Computed values

crystal & space group & system & theory & remark & result \\
\hline
a-InGaZnO₄ (cooling rate 270 K/ps) & - & Zn atom (neighbours O at 1.86, 1.88 and 1.89 Å; nearest metal Zn at 3.09 Å; 2.22 Å from the defect) at an O vacancy (charge +2; the missing O was bonded to 1 Ga and 2 Zn; nearest metals Zn at 2.2 Å, Zn at 2.4 Å, Ga at 2.5 Å, Ga at 2.7 Å and Ga at 2.7 Å) & HSE06 on r2SCAN geometries & such values missed their lab check; a learned potential made the glass; includes a lasting rearrangement of the glass & ⁶⁷Zn quadrupole coupling C_Q (eQV_zz/h) 60.0 MHz; asymmetry η_Q of the quadrupole coupling tensor 0.07 \\
the aqueous equilibrium [Mn(H2O)6]²⁺ + NH3 ⇌ [Mn(NH3)(H2O)6]²⁺ & - & - & LC-ωPBE-D3(BJ)/SMD//B3LYP-D4 with no outer waters & the same calculation in ωB97M-V/SMD missed its lab check; the method's mean absolute error on like measurements is 8.8 log units & log10 of the stability constant at 25 °C -0.2 \\
diamond cubic Si & Fd3̄m & Ge–vacancy pair, charge +1, spin 1/2, about Cs symmetry, nucleus: Si with 4 Si at 2.35 to 2.36 Å, 3.84 Å from the atom with the most spin & PBEsol on HSE06 geometries & sensitive to the k-mesh; the isotropic part lacks core polarization & ²⁹Si Fermi contact term -21.8 MHz; b(²⁹Si) (A∥ = a + 2b) -4.22 MHz \\
diffusion of the Si vacancy along the coherent interface of C54 TiSi2(001) with O-terminated α-quartz SiO2(0001) & - & interface built from 1 and 1 surface cells respectively, rotated 0.1° relative to each other, SiO₂ strain components -2.9% and -3.4%, shortest cell edge a and longest c & RPBE & the same calculation in r2SCAN missed its lab check; an idealized interface & energy of the defect at the boundary minus that of the same defect in bulk TiSi₂ -2.43 eV \\
Cu(111) (clean surface) & - & inhibitor layer of FC6H4NH2 (bound by FC6H4NH2 → C6H5NF* + ½ H2), A = 1.48 nm², θ = 0.7 molecules nm⁻² & r2SCAN+rVV10 & - & work function Φ 4.42 eV \\
elementary step WOCl₄* + Al* → WOCl₃* + AlCl* on W(110) & - & - & harmonic transition-state theory on rev-vdW-DF2 & this method missed its lab check on barriers; the barrier may be too low, as DFT didn't follow the whole path & base-10 logarithm of the per-site forward rate constant in s⁻¹ at 200 °C and unit coverages 11.4; base-10 logarithm of the per-site forward rate constant in s⁻¹ at 300 °C and unit coverages 11.7; base-10 logarithm of the per-site forward rate constant in s⁻¹ at 400 °C and unit coverages 11.9; log10 of the reverse rate constant in s⁻¹ at 300 °C, per site at unit coverages 1.7 \\
polar orthorhombic (Pca21) ZrO2 with Gd on 6.25% of the cation sites and compensating vacancies on 1.56% of the O sites & - & (001) film at -1% biaxial strain, one quasi-random Zr30Gd2O63 cell, uniform polarization reversal through the tetragonal structure & r2SCAN+rVV10 & - & mean distance moved by the anions relative to the cations 0.530 Å; effective charge of an anion over its travel -2.03 e \\
amorphous In-Ga-Zn oxide (In:Ga:Zn = 1:3:2) & - & O atom (bonded to 1 In and 2 Ga; 3.25 Å from the defect) at an O vacancy (charge +2; the missing O was bonded to 2 In and 1 Ga; nearest metals Ga at 2.0 Å, Ga at 2.4 Å, In at 2.4 Å, In at 3.0 Å and Ga at 3.0 Å) & LAK on r2SCAN geometries & such values missed their lab check; a learned potential made the glass; includes a lasting rearrangement of the glass & nuclear quadrupole coupling constant C_Q of ¹⁷O 5.47 MHz \\
a-Si₃N₄ with an areal density of 4.3 per nm² for NH₂ and 4.3 per nm² for NH & - & reaction N-H* + Ru(EtCp)(dmpd) → N-Ru(EtCp)* + Hdmpd (Ru(EtCp)(dmpd) = (2,4-dimethylpentadienyl)(ethylcyclopentadienyl)ruthenium) at a full inhibitor layer of acetic acid (bound by AcOH + NH2* → C2H3O2* + NH3; 4.3 per nm²), less one molecule per cell,, A = 1.16 nm², P = 10 Pa & transition-state theory on r2SCAN+rVV10 & not checked against measurements; from a constrained structure, not a true saddle; its edge-sharing tetrahedra may be unusually reactive; one patch of a glass that a learned potential made; the slab has a lower form; with estimated vibrations & log10 of the net turnover frequency in s⁻¹ at 150 °C, neglecting competing reactions -27.2; log10 of the net turnover frequency in s⁻¹ at 250 °C, neglecting competing reactions -22.2; log10 of the net turnover frequency in s⁻¹ at 350 °C, neglecting competing reactions -18.7 \\
corundum (Al₂O₃) & - & missing Al atom next to the H interstitial, charge 0, spin 1, about C1 symmetry, nucleus: O with 4 Al at 1.86 to 2.05 Å, 4.7 Å from the atom with the most spin & HSE06 & the ground state is unsure & N_p↑ − N_p↓ in the atom's PAW sphere 0.123 electrons \\
Al(N(CH3)2)3I adsorbed on Al-terminated γ-TiAl(110) & - & - & rev-vdW-DF2 & - & shortest bond from adsorbate Al to surface Al 3.10 Å; nearest-neighbour N_ads–Al_surf distance 2.06 Å; maximum Al-N bond length within the adsorbate 2.01 Å; maximum C-N bond length within the adsorbate 1.50 Å; Al–I bond distance in the adsorbate 2.61 Å \\
zinc blende GaAs & - & Si substituting for Ga next to the H interstitial, charge state 0 & r2SCAN & such values missed their lab check, which had only other elements; one k-point can split like atoms by about 0.3 eV & Ga 2p binding-energy shift from the defect-free crystal in the initial-state approximation (average of 3 atoms 3.0 Å from the defect center) -0.02 eV; Ga 2p binding-energy shift from the defect-free crystal in the initial-state approximation (average of 5 atoms 4.3 Å from the defect center) 0.04 eV \\
amorphous SiO₂ film surface with an areal OH density of 4.1/nm² & - & reaction O-H* + AlCl3 → O-AlCl2* + HCl, A = 1.45 nm², P = 10 Pa & transition-state theory on ωB97M-V//r2SCAN+rVV10 & r2SCAN+rVV10 missed its lab check on sticking probabilities; one patch of a glass that a learned potential made; the slab has a lower form & log10 of the back-reaction rate constant in s⁻¹ at 250 °C 11.3; decadic logarithm of the reaction probability per incident molecule at 250 °C 0.0 \\
monoclinic Hf₀.₅Zr₀.₅O₂ of space group P21/c doped with Al (6.25% of cation sites) and Ce (3.12% of cation sites), compensated by vacancies on 1.56% of O sites & - & cell and ions relaxed to zero stress, single Zr₁₅Hf₁₄Al₂CeO₆₃ SQS cell & HSE06 & not checked against measurements & calculated VBM–CBM gap (counting any defect levels) 4.10 eV \\
cubic TiSrO₃ & Pm3̄m & Cu substituting for Ti & r2SCAN with HSE06 band edges & this method missed its lab check on levels & ZPL (h⁺ capture at q = -2) 1.81 eV; reorganization energy for hole capture by the q = -2 defect 0.71 eV; mean energy of the phonons coupled to hole capture by a centre of charge -2 71 meV; lower limit on the Huang–Rhys factor for hole capture by a center of charge -2 10.0; crossing-point barrier for nonradiative multiphonon hole capture by the center in charge state -2 0.43 eV; full width at half maximum of the emission band at room temperature for hole capture at charge -2 0.56 eV \\
monoclinic ordered Hf₀.₅Zr₀.₅O₂ & Pc & Cu substituting for Hf, polar orthorhombic phase, Hf and Zr in alternate (001) planes, charge +1, spin 2, about C1 symmetry, nucleus: Hf with 7 O at 2.09 to 2.21 Å, 3.82 Å from the atom with the most spin & r2SCAN on HSE06 geometries & hardly checked against measurements for such a metal; this charge is never the stable one; a lower, rearranged state exists; the isotropic part lacks core polarization & isotropic component of the ¹⁷⁷Hf hyperfine tensor -4.90 MHz; b(¹⁷⁷Hf) in A∥ = a + 2b 0.10 MHz \\
splitting of surface-bound MoO₂(NH₂)Br into surface-bound MoO₂(NH₂) and one bromine adatom on the (001) face of beta-Mo₂N terminated by molybdenum and nitrogen & - & - & harmonic transition-state theory on RPBE//rev-vdW-DF2 & - & log10 k_fwd (s⁻¹) at 200 °C 10.0; log10 k_fwd (s⁻¹) at 300 °C 10.5; log10 k_fwd (s⁻¹) at 400 °C 10.9; log10 of the reverse rate constant in s⁻¹ at 300 °C, per site at unit coverages 12.0 \\
gaseous CHICO & - & 10 Pa mixed with 100 Pa of N₂ & unimolecular rate theory on CCSD(T)//PBE0-D3(BJ) & the same calculation in ωB97M-V missed its lab check on main-group rates; faster routes may be missing & log10 of an upper bound on the total one-step unimolecular decomposition rate in s⁻¹ at 100 °C -18.2; log10 of an upper bound on the total one-step unimolecular decomposition rate in s⁻¹ at 200 °C -11.8; log10 of an upper bound on the total one-step unimolecular decomposition rate in s⁻¹ at 300 °C -7.7; log10 of an upper bound on the total one-step unimolecular decomposition rate in s⁻¹ at 400 °C -4.8; temperature for an upper-limit total one-step unimolecular decomposition rate of 0.01 s⁻¹ 545 °C \\
CH₃CH₂CH₂ on δ-Ni₂Si(100), Ni-terminated, in the b < a < c axis setting & - & - & RPBE//rev-vdW-DF2 & the same calculation in rev-vdW-DF2 missed its lab check & E_form using CH₄ gas and H₂ gas as references 2.42 eV \\
tetragonal strontium silver silicide SrAg₂Si₂ & I4/mmm & - & PBEsol + Boltzmann transport & the same calculation in r2SCAN missed its lab check & electron-phonon resistivity at 295 K along [100] 10.8 μΩ cm; ρ_c(295 K), phonon-limited 7.06 μΩ cm; ρ_ph,avg at 295 K (average over directions) 9.17 μΩ cm \\
YAG (Al₅Y₃O₁₂) & - & Mo substituting for Al, substitutional site 16a, coordination number 6 with O ligands, mean bond length at the site 1.92 Å & r2SCAN with HSE06 band edges & such peaks were too low in GaN & emission peak energy for radiative electron capture in charge state +2 2.59 eV \\
bare C54-TiSi2(001) & - & HfCl4 adsorbed on a full inhibitor layer of acetylacetone (enol) (bound by Hacac → C5H7O2* + H*; 2.6 per nm²), less one molecule per cell,, 1.57 nm² cell, gas at 10 Pa & transition-state theory on r2SCAN+rVV10 & not checked against measurements; the slab has a lower form; with estimated vibrations & log10 θ_mol,eq (fractional, non-reactive) at 250 °C 0.0 \\
the reaction Ru(C2H5)Cl(CO)3* + H* → RuCl(CO)3* + C2H6* on Al-terminated RuAl(100) & - & - & optB88-vdW//rev-vdW-DF2 & the same calculation in rev-vdW-DF2 missed its lab check; a much lower path may exist & ΔE‡ from the separately adsorbed reactants 1.68 eV \\
polar o-Hf₀.₅Zr₀.₅O₂ with 3.12% of the cations replaced by Sr and 1.56% of the O sites left vacant as compensation & - & ε_biax = -1%, (001) film, one Zr₁₆Hf₁₅SrO₆₃ SQS, monodomain, axes: 1 long, 3 along P (P = 0 in fluorite) & r2SCAN+rVV10 & - & clamped-ion piezoelectric constant e33 0.61 C/m²; piezoelectric tensor component e33, internal-displacement contribution -1.84 C/m²; clamped-ion elastic constant C33 434 GPa \\